Computed values

crystal, space group, case, theory, remark, result
amorphous In-Ga oxide (In:Ga = 1:1), -, "O atom (bonded to 1 In and 2 Ga; 3.83 Å from the defect) at interstitial H (charge +1; as a hydroxyl; nearest metals In at 2.7 Å, In at 2.7 Å, Ga at 2.8 Å, In at 2.8 Å and In at 2.9 Å)", r2SCAN, "not checked against measurements; a learned potential made the glass; includes a lasting rearrangement of the glass; without the cell's charged background, about 0.2 eV higher per unit of positive charge; with the core hole its sign may differ", initial-state O 1s binding-energy shift (relative to its element's mean in the defect-free film) -0.47 eV; initial-state O 1s binding-energy shift (relative to the same atom without the defect) -0.03 eV
"aqueous cleavage of the In-O bond of In(OH)2(H2O)-OGa(OH)2(H2O) (a cluster model of an oxide of In, Ga, Zn or Sn, such as IGZO or ITO) by HCl", -, "3 extra explicit H2O, [preassociated etchant] = 1 M, via initial coordination of the entering group to the metal", ωB97M-V/SMD//B3LYP-D4, "this method missed its lab check; includes the metal's uptake of water; the metal may hold too few waters; forms with a further bridge, which can be much lower, were left out", "Gibbs energy of the reactant complex relative to the separated reactants (25 °C) -97.4 kJ/mol; Gibbs energy of the first transition state relative to the separated reactants (In-Cl forms, 25 °C) -58.8 kJ/mol; Gibbs energy of the intermediate relative to the separated reactants (with the bond whole and a new group other than water on the metal, 25 °C) -113.6 kJ/mol; Gibbs energy of the second transition state relative to the separated reactants (In-O breaks, 25 °C) -76.7 kJ/mol; Gibbs energy of the product complex relative to the separated reactants (25 °C) -81.3 kJ/mol"
rutile TiO2 with 1 Al for Ti and 1 Ta for Ti in 8 formula units, -, "lowest arrangement found, (101) film clamped to the lattice of IrO2, space group P1, the ideal rutile cell's axes", r2SCAN+rVV10, not checked against measurements; for one orientation of the dopants; undoped rutile TiO2 comes out much too soft; includes local shifts around the defects, mean polar displacement of Ti along a 0.019 Å; mean polar displacement of Ti along b 0.018 Å; mean polar displacement of Ti along c 0.033 Å; ionic polarization from formal charges 6.8 μC/cm²
"S-substituted ZnO (P63mc, O-site dopant fraction 6.25%, dopant concentration 2.6×10²¹ cm⁻³)", -, "periodic neutral impurities, r2SCAN lattice of the undoped host", r2SCAN, not checked against measurements, mean linear lattice strain if the cell were freed 1.090 %; lattice strain along c if the cell were freed 1.250 %; lattice strain perpendicular to c if the cell were freed 1.010 %; linear lattice strain per dopant density 4.12 Å³; calculated change in the band gap from the dopants' lattice strain alone -0.052 eV
"Si(100)-(2×1) with mixed OH/H termination (one OH and one H on every dimer, all OH on a common side of the row) in which 1.7 OH/nm² have been swapped for Cl", -, "removal of one surface atom as SiCl2(g), cell area 1.18 nm²", r2SCAN+rVV10, not checked against measurements; an upper bound, "removal energy (at the easiest site found, with any ligands taken from the surface) 6.06 eV"
fluorinated wurtzite ZnO(10-10) with 11.9 F/nm², -, "reaction Zn* + 2 F* + 2 SiBr4(g) → Zn vacancy + ZnBr2(g) + 2 SiFBr3(g) at a top Zn atom (originally bonded to 4 F and 1 O), cell area 1.34 nm²", HSE06-D3(BJ)//r2SCAN+rVV10, "r2SCAN+rVV10 missed its lab check on which materials etch; the surface is metastable, as it has a lower form", overall reaction energy per atom removed -0.04 eV
bulk crystalline PbF2, Fm-3m, etch reaction PbF2(s) + CH3OH(g) → PbF(OCH3)(g) + HF(g), r2SCAN+rVV10, -, overall reaction energy per atom removed 3.01 eV
SiH2 on clean RuAl(110), -, "coverage 1.00 per nm², reacted: split into SiH (on Ru) and H (on Ru), 1 Si-H bond opened", r2SCAN+rVV10, this method missed its lab check; other products may be lower, reactive adsorption energy from the gas (negative if exothermic) -5.26 eV
Cu, Fm-3m, "freestanding 2.28-nm-thick (110)-oriented thin film, thickness 18 ML, temperature 300 K, current direction [001]", PBEsol on rescaled r2SCAN geometries, not checked against measurements, ballistic conductance per width (Fermi level shifted by -0.2 eV) 28.4 G₀/nm; ballistic conductance per width (Fermi level shifted by -0.1 eV) 28.4 G₀/nm; ballistic conductance per width (Fermi level shifted by +0.1 eV) 28.5 G₀/nm; ballistic conductance per width (Fermi level shifted by +0.2 eV) 28.4 G₀/nm
conversion of adsorbed NH3 and adsorbed fluorine into adsorbed NH2 and adsorbed HF on Ir(111), -, -, rev-vdW-DF2, this method missed its lab check; a lower minimum lies just before the saddle, activation barrier from the separately adsorbed reactants 0.84 eV
amorphous In-Ga-Zn-O (In:Ga:Zn = 2:1:2), -, "O atom (neighbours Zn at 1.95 Å (which has 3 O), Zn at 1.99 Å (4 O), In at 2.07 Å (4 O); 2.84 Å from the defect) at an O vacancy holding one H (charge +1; as H on metal; the missing O was bonded to 1 In, 1 Ga and 2 Zn; nearest metals Zn at 2.0 Å, Zn at 2.0 Å, Ga at 2.2 Å, In at 2.9 Å and Zn at 3.1 Å)", r2SCAN, such values missed their lab check; a learned potential made the glass; includes a lasting rearrangement of the glass, quadrupole coupling C_Q of ¹⁷O 2.09 MHz; field-gradient asymmetry η 0.63
perovskite SrTiO3 with 1 La for Sr and 1 Al for Ti in 4 formula units, -, "lowest arrangement found, (001) film at -2% biaxial strain, space group P2, pseudocubic axes a ≤ b", PBEsol on r2SCAN+rVV10 geometries, not checked against measurements; for one orientation of the dopants, mean Born effective charge of O along a -2.92 e; mean Born effective charge of O along b -2.99 e; mean Born effective charge of O along c -2.90 e
amorphous In-Ga-Zn oxide (In:Ga:Zn = 1:3:2), -, "Zn atom (bonded to 4 O; 3.79 Å from the defect) at an O vacancy holding one H (charge -1; as H on metal; the missing O was bonded to 1 In, 1 Ga and 1 Zn; nearest metals Zn at 1.8 Å, In at 2.3 Å, Ga at 2.8 Å, Zn at 3.2 Å and Ga at 3.5 Å)", r2SCAN, "such values missed their lab check; a learned potential made the glass; metals trap two of the electrons, and in HSE06 such forms are almost never as stable as charge +1; includes a lasting rearrangement of the glass", quadrupole coupling C_Q of ⁶⁷Zn -20.2 MHz; field-gradient asymmetry η 0.30
Ru(dmbd)(CO)3 adsorbed on Ru(0001) precovered with 10.1 H per nm², -, "1.59 nm² cell, dmbd: 2,3-dimethylbutadiene", rev-vdW-DF2, the search may have missed a lower arrangement of the layer, net Bader charge on the adsorbate -0.82 e; work function change on adsorption -0.39 eV; highest harmonic wavenumber of the adsorbate 3141 cm-1
clean (110) surface of tungsten, -, "inhibitor layer of 3-hexyne (bound by hexyne → C6H9* + ½ H2), supercell area of 1.48 nm²", RPBE//r2SCAN+rVV10, r2SCAN+rVV10 missed its lab check on layers' densities and losses, reaction energy per added molecule (from 0 to 0.7 per nm²) -2.27 eV; reaction energy per added molecule (from 0.7 to 1.3 per nm²) -2.22 eV; reaction energy per added molecule (from 1.3 to 2 per nm²) -1.87 eV; reaction energy per added molecule (from 2 to 2.7 per nm²) -1.81 eV; reaction energy per added molecule (from 2.7 to 3.4 per nm²) 0.29 eV; reaction energy per added molecule (from 3.4 to 4 per nm²) 2.81 eV
amorphous Al2O3 bearing 7.2 OH groups per square nanometer, -, "O atom (bonded to H and C; donating an H bond to O) of intact adsorbed EtCOOH, adsorbed at an areal density of 0.90/nm²", HSE06 ΔSCF on r2SCAN+rVV10 geometries, "not checked against measurements; one small patch, and a learned potential made the glass; the surface is metastable, as it has a lower form", core-level O 1s binding-energy shift (relative to O bonded to H and C in gaseous EtCOOH) -0.93 eV
an adlayer of CH3O on Ni/Si-terminated NiSi(010) (axes b < a < c), -, 1.16 nm² cell, rev-vdW-DF2, -, work function (5.2 per nm²) 3.89 eV; mean Bader charge per adsorbate (5.2 per nm²) -0.82 e; work function (6.9 per nm²) 3.80 eV; mean Bader charge per adsorbate (6.9 per nm²) -0.81 e
Nb5Si3, I4/mcm, structure optimized with r2SCAN, PBEsol, -, mean Fermi velocity 4.64 ×10⁵ m/s
"amorphous Si2N2O (1.7 NH2/nm², 3.4 OH/nm², 3.4 NH/nm²)", -, "reaction O-H* + SnCl4 → O-SnCl3* + HCl, in-plane cell area 1.18 nm², pressure of the gas 10 Pa", transition-state theory on r2SCAN+rVV10, this method missed its lab check on sticking probabilities; its edge-sharing tetrahedra may be unusually reactive; one patch of a glass that a learned potential made; the slab has a lower form; with estimated vibrations, "log10 of the net rate per site in s⁻¹, ignoring competing reactions (150 °C) 2.1; log10 of the net rate per site in s⁻¹, ignoring competing reactions (250 °C) 2.1; log10 of the net rate per site in s⁻¹, ignoring competing reactions (350 °C) 1.4; log10 of the net rate per site in s⁻¹, ignoring competing reactions (450 °C) 1.0"
c-BN, -, -, r2SCAN + Boltzmann transport (3- and 4-phonon and isotope scattering), only informally compared with measurements, lattice thermal conductivity at 300 K (free paths limited by boundaries to 20 nm) 67.3 W/(m K); lattice thermal conductivity at 300 K (free paths limited by boundaries to 100 nm) 215 W/(m K); lattice thermal conductivity at 300 K (free paths limited by boundaries to 1000 nm) 534 W/(m K)
m-HfO2, -, "Na substituting for Hf, each chemical potential set to the energy per atom of the pure element", r2SCAN with HSE06 band edges, not checked against measurements, formation energy with Fermi level in mid gap 7.47 eV; most stable charge with Fermi level in mid gap -3 e
single H trapped at an O vacancy in amorphous In–Ga–O with an In:Ga cation ratio of 1:2, -, "mean over sites, EF = Ec, versus ½O2 and ½H2", HSE06, "a learned potential made the glass; not checked against measurements; some of its traps are shallow in r2SCAN, and may ionise in a larger cell", formation energy (charge -1) 4.52 eV
the gas-phase reaction Al(CH3CH(CH2)CH3)I2 → AlHI2 + CH3C(CH2)CH3, -, -, ωB97M-V//PBE0-D3(BJ), this method missed its lab check, reaction enthalpy at 298 K 116.7 kJ/mol
"Si(OEt)4 adsorbed on dried amorphous SiO2, with strained, exposed Si and 1.4 free OH per nm²", -, "coverage 0.69 per nm², intact", r2SCAN+rVV10, "one small patch, and a learned potential made the glass; the surface is metastable, as it has a lower form; at best metastable, as a reacted form is lower in r2SCAN+rVV10", "shortest bond from adsorbate O to surface Si 1.83 Å; shortest hydrogen bond (O-H···O, from the surface's H to the acceptor) 1.92 Å; largest change in Si-O bond length on adsorption 0.082 Å; largest change in C-O bond length on adsorption 0.082 Å; largest change in C-C bond length on adsorption -0.012 Å"
N on O's site in amorphous In-Ga-Zn oxide (In:Ga:Zn = 3:2:1), -, "at an O site originally bonded to Ga at 1.89 Å, Zn at 1.94 Å, In at 2.18 Å, In at 2.49 Å, Fermi level at the conduction band minimum, against ½N2 and ½O2", r2SCAN, "a learned potential made the glass; not checked against measurements, and a related check on crystals missed; one site in one model", formation energy (charge +1) 5.61 eV; formation energy (charge -1) 4.08 eV
HfO2 (polar orthorhombic Pca2₁) doped with Mg on 3.12% of the cation sublattice and charge-balanced by vacancies on 1.56% of O sites, -, "(111) film, +3% biaxial strain, Hf31MgO63 SQS cell, homogeneous polarization switching via Pbcm with O crossing the cation planes", r2SCAN+rVV10, -, volume per cation site (at the transition state) 33.74 Å³; calculated band gap (at the transition state) 4.08 eV
zinc-blende GaAs, F-43m, "Ni substituting for Ga, charge state -1, 2 unpaired electrons, free-carrier scattering neglected, defect concentration 1 × 10²⁰ cm⁻³", PBEsol (partly with r2SCAN force constants) + T-matrix and Boltzmann transport, "the same calculation in r2SCAN missed its lab check on dopants that give free carriers; the defect's scattering is probably a little low; leaves out scattering by the defect's spin or reorientation; from a small supercell, whose images affect the defect strongly; sensitive to a small gap between the defect's levels", reduction of the lattice thermal conductivity at 300 K 51 %; added thermal resistivity at 300 K 29 m K/kW
cyclo[C(CH2CH3)(SiCl3)CHCHCHCH]* dissociation to (EtCp)* and SiCl3* over Si-terminated IrSi(011) (indexed with b < a < c), -, -, r2SCAN+rVV10//rev-vdW-DF2, not checked against measurements, reaction energy (each species adsorbed separately) -1.05 eV
gaseous WOF4(NHMe2), -, name: (dimethylamine)tetrafluorooxotungsten, r2SCAN-D4//ωB97X-D3(BJ), not checked against measurements, vertical ionization energy 10.52 eV; adiabatic ionization energy (the cation is in loosely held pieces) 8.81 eV; vertical electron affinity 0.92 eV; adiabatic electron affinity 1.44 eV; anion vertical detachment energy 2.04 eV
F at the grain boundary of a Σ7 (321)[-111] symmetric tilt bicrystal of bcc Mo, -, "interstitial solute, areal density 5.38 nm⁻²", r2SCAN, -, "shortest F-Mo distance 2.20 Å; shortest F-F distance 2.73 Å; Bader charge of the F solute -0.81 e; expansion normal to the boundary, relative to the clean one 0.40 Å"
YAgSn, P6_3mc, structure optimized with r2SCAN, r2SCAN, -, "product ρλ of resistivity and mean free path (constant mean free path, along a) 68.2 ×10⁻¹⁶ Ω m²; product ρλ of resistivity and mean free path (constant mean free path, along c) 145 ×10⁻¹⁶ Ω m²; product ρλ of resistivity and mean free path (constant mean free path, from the conductivity's mean over directions) 82.8 ×10⁻¹⁶ Ω m²"
cubic diamond (C), -, substitutional Cl, r2SCAN, -, Bader charge of the Cl atom (defect charge +2) 0.03 e; Bader charge of the Cl atom (defect charge +1) 0.05 e; Bader charge of the Cl atom (defect charge 0) 0.03 e; Bader charge of the Cl atom (defect charge -1) -0.03 e; Bader charge of the Cl atom (defect charge -2) -0.07 e